Calculations on a freestanding rutile-type TiO$_2$ (P42/mnm) nanosheet with (110) faces and a thickness of 6 cation layers (2×1 cell, bare, 2 Al on Ti sites and 1 O vacancy per 38 Å² cell, dopants in the outermost cation layer) with r²SCAN+rVV10 (remark: not checked against measurements) yield a solution energy (taking up corundum and giving off rutile TiO2) of 0.882 eV per Al and a change in E$_{vac}$(dopant side) − E$_{vac}$(far side) due to doping of -0.40 eV.
Calculations on gaseous YCl2(NHtBu) (name: (tert-butylamido)dichloroyttrium) with ωB97M-V//ωB97X-D3(BJ) yield a N 2p contribution to the orbital from which the electron is removed in vertical ionisation of 74 %, a C 2p contribution to the orbital from which the electron is removed in vertical ionisation of 10 %, an Y 4d contribution to the orbital from which the electron is removed in vertical ionisation of 9 %, a fraction of the vertically ionized orbital outside the occupied free-atom shells of 4 % and a r$_{rms}$ of the orbital vacated on vertical ionisation of 1.5 Å.
With r²SCAN with half a core hole, we obtain for an O atom (neighbours Zn at 1.98 Å (which has 4 O), Zn at 1.98 Å (4 O), Zn at 2.09 Å (4 O), In at 2.10 Å (5 O); 2.54 Å from the defect) at an O vacancy (charge +2; the missing O was bonded to 1 In, 1 Ga and 2 Zn; nearest metals Zn at 2.1 Å, Zn at 2.3 Å, In at 2.4 Å, Ga at 2.4 Å and Zn at 3.3 Å) in amorphous In-Ga-Zn oxide (In:Ga:Zn = 2:1:3) (remark: such values missed their lab check; a learned potential made the glass) an O K-edge onset energy relative to that of the same atom in the defect-free cell of -0.41 eV and an E$_{centroid}$(with defect) − E$_{centroid}$(without defect) for the same atom's O K-edge absorption of 0.05 eV.
Calculations on a selenium-for-oxygen substitution in tetragonal rutile SnO$_2$ (neutral charge state, relaxed off-site Se, defect density 1e20 cm^-3) with r²SCAN + T-matrix and Boltzmann transport (remark: this method missed its lab check) yield a mean phonon-defect scattering rate τ⁻¹ at a frequency of 1.5 THz of 1.8 ns⁻¹, a mean phonon-defect scattering rate τ⁻¹ at a frequency of 2 THz of 10 ns⁻¹, a mean phonon-defect scattering rate τ⁻¹ at a frequency of 3 THz of 85 ns⁻¹, a mean phonon-defect scattering rate τ⁻¹ at a frequency of 4 THz of 70 ns⁻¹, a mean phonon-defect scattering rate τ⁻¹ at a frequency of 6 THz of 73 ns⁻¹ and a mean phonon-defect scattering rate τ⁻¹ at a frequency of 8 THz of 120 ns⁻¹.
With DD-PBE0 on HSE06 geometries, we obtain for the calcium-tantalum pair (Ca$_{Zr}$–Ta$_{Zr}$) in monoclinic ZrO$_2$ (charge -2, spin 1/2, about C1 symmetry, nucleus: O with 3 Zr at 2.10 to 2.31 Å and 1 Ta at 2.24 Å, 2.24 Å from the atom with the most spin) a ¹⁷O isotropic hyperfine coupling constant of -0.01 MHz, a ¹⁷O anisotropic HFCC A$_{aniso}$ (A∥ = A$_{iso}$ + 2A_aniso) of -3.72 MHz, a ¹⁷O C$_Q$ of -1.10 MHz and a spin density integrated over the atom's Voronoi cell of 0.039 electrons.
Calculations on the aluminum-hydrogen pair (Al$_{Si}$–H$_{i}$) in zircon (ZrSiO$_4$) (energetically preferred configuration in each charge state) with r2SCAN meta-GGA (remark: the pair may not be bound; not checked against measurements) yield a relaxation volume at charge -2, Fermi level at the top of the valence band of 9.0 Å^3, a charge-state -2 relaxation volume, Fermi level pinned to the conduction band edge of 0.1 Å^3, a linear strain dependence of the formation energy under in-plane biaxial tension on (001), defect charge -2, Fermi level pinned at the valence band edge of -19 meV/%, a lowest slope of formation energy vs. tensile strain among defect orientations, uniaxial stress along [100], charge -2, Fermi level at the valence band maximum of -21 meV/% and a maximum strain derivative of the defect formation energy over orientations, uniaxial tension along [100], charge state -2, Fermi level at the VBM of 2 meV/%.
With HSE06 hybrid DFT, we obtain for Ga on Al's site in InAl3As4 (P-43m) (an ordered alloy, with the pure elements as reservoirs) (remark: not checked against measurements) a formation energy with the Fermi level at midgap of 0.36 eV, a stable charge state q at midgap E$_F$ of 0.00 e and a formation energy at the VBM for charge state 0 of 0.36 eV.
Calculations on gaseous Rh(CH3S)F5 with PW6B95-D3(BJ)//ωB97X-D3(BJ) (remark: spin-contaminated; a ground state's spin is unsure; a species has a lower, rearranged form) yield an energy of the quartet relative to the doublet of 0.9 kJ/mol.
Calculations on copper at an interstitial site in alpha-MoO$_3$ (Pnma) with DD-RSH-CAM (remark: a lower state may be missing; less sure for a partly filled d or f shell; a charge may not be stable; a less sure level; this method missed its lab check) yield a (2+/0) charge transition level above the VBM of 3.97 eV, a (2+/0) charge transition level below the CBM of 0.69 eV, a (0/−) charge transition level above the VBM of 4.18 eV and a (0/−) charge transition level below the CBM of 0.47 eV.
Calculations on an antimony-for-silicon substitution in orthorhombic TiSi$_2$ (Fddd) (Δμ$_i$ ≤ 0 and vacancy E$_f$ ≥ 0 as the only bounds on the rich limits, no limits from other compounds) with PBEsol on r²SCAN geometries (remark: not checked against measurements) yield a heat of solution of bulk antimony at the Ti-rich limit of 0.12 eV and a heat of solution of bulk antimony at the Si-rich limit of 1.12 eV.
Calculations on the elementary step Co(CH$_2$CHCH$_2$)(CO)$_3$* → Co(CH$_2$CHCH)(CO)$_3$* + H* on CoSi$_2$(111) (Si termination) with N(CH$_3$)$_2$ pre-adsorbed at 2.7 per nm² (periodic surface cell of 1.49 square nanometres) with RPBE//rev-vdW-DF2 (remark: it binds differently on the clean surface) yield a change in transition-state energy from the clean surface, with both energies relative to the gas of 0.53 eV.
With rev-vdW-DF2//r²SCAN+rVV10, we obtain for the reaction HCl(g) → HCl(surface, split or whole) on initially clean Cu$_2$O(111) with 0.8 adsorbed HCl molecules per nm² (in-plane supercell area: 1.24 nm2) (remark: not checked against measurements; a rebuilt layer, which a real surface needn't reach; its electronic state is in doubt) an avg. reaction energy, zero to current coverage of -2.12 eV.
Calculations on heavily copper-doped ZnSe (F-43m, 1.4×10²¹ dopant atoms/cm³ on 6.25% of the zinc sites) (regularly spaced neutral dopants, constrained to the pristine r2SCAN cell, no SO coupling) with HSE06 on r²SCAN geometries (remark: not checked against measurements) yield an ε$_v$ − ε$_F$ for the undoped host with a jellium background at matched hole concentration of 0.238 eV.
With optB86b-vdW on r²SCAN geometries, we obtain for migration of the nickel interstitial in cubic W (Pm-3n) (remark: the same calculation in r2SCAN missed its lab check) a height of the highest saddle point above the substitutional configuration of the diffusing atom of 4.68 eV.
With r2SCAN meta-GGA, we obtain for In diffusion along the Σ11 [1-10] symmetric tilt boundary with a (113) boundary plane in fcc Rh (remark: this method missed its lab check) a migration energy of the substitutional indium–rhodium vacancy complex along [1-10] of 1.47 eV and a migration energy of the substitutional indium–rhodium vacancy complex along [33-2] of 2.19 eV.
With r²SCAN with half a core hole, we obtain for an O atom (of a hydroxyl; neighbours Ga at 2.03 Å (which has 5 O), Ga at 2.05 Å (6 O), Ga at 2.28 Å (6 O); H at 0.978 Å; 0.98 Å from the defect) at interstitial H (charge +1; as a hydroxyl; nearest metals Ga at 2.4 Å, Ga at 2.5 Å, In at 2.7 Å, Ga at 2.9 Å and Ga at 3.0 Å) in amorphous multicomponent oxide with In, Ga and Zn cations in a mole ratio of 2:3:1 (broadened by 1 eV, energy scale aligned to the experimental peak of ZnO) (remark: not checked against measurements; a learned potential made the glass) an O K-edge σ$_{abs}$ at peak 1 of 2 of 1.17 Mb and a cross section at the 2nd of 2 maxima in the O K-edge NEXAFS of 1.58 Mb.
With CCSD(T)//ωB97X-D3(BJ), we obtain for the metathesis reaction IrHF$_5$ + AlH$_3$ → IrH$_2$F$_4$ + AlH$_2$F in the gas phase (remark: not checked against measurements; strong spin-orbit coupling is left out; its basis overbinds saddles with such heavy atoms, so the barrier is probably too low) a relative enthalpy of the transition state at 298 K, quartet path, step 1/2, versus separated reactants of -299.0 kJ/mol.
Calculations on an In atom (neighbours O at 2.06, 2.10, 2.15, 2.17 and 2.18 Å; nearest metal In at 2.93 Å; 2.42 Å from the defect) at an O vacancy (charge +2; the missing O was bonded to 4 In; nearest metals In at 2.4 Å, In at 2.4 Å, In at 2.4 Å, In at 2.5 Å and In at 3.1 Å) in amorphous In$_2$O$_3$ (a-In$_2$O$_3$) with r²SCAN ΔSCF (remark: not checked against measurements; a learned potential made the glass; without the cell's charged background, about 0.2 eV higher per unit of positive charge) yield an In 3d core-level binding energy shift relative to the In average in the defect-free film of 0.06 eV.
Calculations on CoFe (Pm-3m) (in tension along [110], other stresses relaxed) with RPBE (remark: past the first instability in PBEsol) yield a true tensile stress at 30% strain of 32.3 GPa, a true tensile stress at 32.5% strain of 32.0 GPa and a true tensile stress at 35% strain of 31.6 GPa.
Calculations on an ordered monolayer of the phosphonic acid C4H11O3P (R-PO(OH)2 → RPO3H* + H*, R = butyl, H* on a surface anion) on bare (10-10)-oriented GaN surface (grafting density 3.04 molecules/nm², 1 per simulation cell) with r²SCAN+rVV10 on rev-vdW-DF2 geometries (remark: this kind of calculation missed its lab check; such changes were mostly too negative; protons moved, so the layer isn't quite the equation's product) yield a surface-dipole contribution to the work function change on coating (vacuum-level step, no band bending) of 0.57 eV.
With LAK with a full core hole on r²SCAN geometries, we obtain for an O atom (neighbours Zn at 2.06 Å (which has 4 O), Zn at 2.17 Å (5 O), In at 2.22 Å (6 O), In at 2.29 Å (6 O), In at 2.29 Å (6 O)) in a-In-Zn-O (cation ratio In:Zn = 1:1) (quenched, defect-free, sample ID 6, 1 eV broadening applied, energy calibrant: measured ZnO peak) (remark: not checked against measurements; a learned potential made the glass) an O K-edge σ$_{abs}$ at peak 1 of 2 of 1.08 Mb and a cross section at the 2nd of 2 maxima in the O K-edge NEXAFS of 0.87 Mb.
With r²SCAN+rVV10, we obtain for a surface Si atom (bonded to 3 O, and to O of the adsorbate; 1.9 Å below the adsorbate-free surface's top heavy atom) beside reacted CF3COOH (inserted into a surface Si-N bond) on amorphous Si$_2$N$_2$O slab with 1.7 NH$_2$/nm², 3.4 OH/nm² and 3.4 NH/nm² on its surface (surface coverage 0.85 nm⁻²) (remark: one small patch, and a learned potential made the glass; the surface is metastable, as it has a lower form; other products may be lower) a min. Si-O bond distance of 1.60 Å, a longest Si–O bond length of 1.63 Å and a d(Si–O_ads) of 1.64 Å.
Calculations on *RuCl(CO)$_3$ → *Ru(CO)$_3$ + *Cl on the Al/Ru-terminated RuAl(110) facet with r²SCAN+rVV10//rev-vdW-DF2 (remark: the same calculation in rev-vdW-DF2 missed its lab check; the slab's lower magnetic state isn't used) yield a transition-state energy relative to the adsorbed reactant of 0.61 eV.
With rev-vdW-DF2, we obtain for the formation of MoP* and PF$_3$* from MoP(PF$_3$)* on the Mo/N-terminated (001) facet of β-phase Mo$_2$N (remark: an earlier saddle may be higher; further bonds break past the saddle) a breaking Mo-P bond distance at the TS of 3.31 Å, a transition-state imaginary-mode wavenumber with immobile slab atoms, sign dropped of 36 1/cm, a q$_{Bader}$(ads) at the TS of -1.06 e and a ZPE(TS) − ZPE(reactant state) of -0.02 eV.